Calculated properties

r²SCAN gives the 197Au Mössbauer parameters of CaMgAu2Al2 in No. 164 a quadrupole splitting (Au) of 1.92 mm/s, a field gradient Vzz (Au) of 18.1 ×10²¹ V/m² and a field gradient's asymmetry (Au) of 0.00.
r²SCAN gives AgS2O7 in No. 2 a rms displacement along one axis at 0 K (Ag) of 0.043 Å, a rms displacement along one axis at 0 K (S) of 0.049 Å and a rms displacement along one axis at 0 K (O) of 0.070 Å.
r²SCAN + SOC gives Ge2Sb2Se5 in No. 164 (remark: The undoped crystal's own electrons and holes change the coefficient by 10 μV/K or more up to 10¹⁸ per cm³ at 600 K and up to 10¹⁹ at 900 K, and the second set's often at heavier doping and lower temperature too. Those values hang on the gap, and on giving electrons and holes the same relaxation time. r2SCAN usually makes a gap too narrow. HSE06 gives these bands a gap of 0.38 eV) a undoped Seebeck coefficient (a, 300 K) of -24 μV/K.
r²SCAN with HSE06 band edges predicts that manganese substituting for magnesium (MnMg) in MgBeSe2 in No. 122 (growth conditions giving the lowest defect formation energy) has a formation energy with Fermi level in mid gap of 0.01 eV.
r²SCAN with HSE06 band edges gives Ge on P's site in FeSi4P4 in P1 (site 1a at 0.63 0.4 0.12) a unpaired electrons (charge +1) of 2.
r²SCAN gives the 197Au Mössbauer parameters of Ba5Sr3Au2 in No. 72 a quadrupole splitting (Au) of 0.09 mm/s, a field gradient Vzz (Au) of 0.79 ×10²¹ V/m² and a field gradient's asymmetry (Au) of 0.57.
r²SCAN predicts that the 197Au Mössbauer spectrum of Ca3Au2In9 in Immm has a quadrupole splitting (Au) of -0.47 mm/s, a field gradient Vzz (Au) of -4.24 ×10²¹ V/m² and a field gradient's asymmetry (Au) of 0.59.
r²SCAN predicts that the 193Ir Mössbauer parameters of V12IrPt3 in No. 47 has a quadrupole splitting (Ir) of 0.04 mm/s, a field gradient Vzz (Ir) of 0.25 ×10²¹ V/m² and a field gradient's asymmetry (Ir) of 0.41.
G₀W₀@r²SCAN predicts that SrCrO4 in No. 14 (with r2SCAN cell and atomic positions) has a computed least direct gap of 5.10 eV.
r²SCAN with HSE06 band edges predicts that a native titanium interstitial (Ti_{i}) in Mg4TiN4 in No. 2 (growth conditions giving the lowest defect formation energy) (remark: further charges may be stable) has a formation energy with Fermi level in mid gap of 2.32 eV.
r²SCAN + SOC predicts that Fe3S in No. 82 has a magnetic anisotropy constant of 0.060 MJ/m³ and a magnetic anisotropy energy of 0.0062 meV per magnetic atom.
r²SCAN + SOC gives p-type conduction in CdAl4As4Se in No. 160 a highest power factor over relaxation time (300 K) of 7.0 ×10¹⁰ W/(m K² s), a highest power factor over relaxation time (600 K) of 25 ×10¹⁰ W/(m K² s) and a highest power factor over relaxation time (900 K) of 47 ×10¹⁰ W/(m K² s).
r²SCAN predicts that the 197Au Mössbauer spectrum of Sc3Au3Sb4 in I-43d has a quadrupole splitting (Au) of 0.22 mm/s, a field gradient Vzz (Au) of 2.08 ×10²¹ V/m² and a field gradient's asymmetry (Au) of 0.00.
r²SCAN gives the 193Ir Mössbauer spectrum of Mg3IrPt2 in Cmmm a quadrupole splitting (Ir) of 0.23 mm/s.
HSE predicts that interstitial gold (Au_{i}) in melt-quenched amorphous LaAlO3 (remark: this method missed its lab check; a learned potential made the glass; often inside a band) has a standard deviation over sites of the vertical level above valence band (charge +1 to +2) of 0.07 eV.
r²SCAN with HSE06 band edges predicts that double perovskite Ba2TmNbO6 (remark: only lower bounds) has a p type limit above valence band of 1.20 eV and a n type limit below conduction band of -0.15 eV.